{"compound": "monoclinic CsRbK2Cl4", "space_group": "P2/m", "method": "DFT (PBEsol)", "remark": "doubtful", "directionally averaged hole effective mass (harmonic mean) [m_e]": 1.752}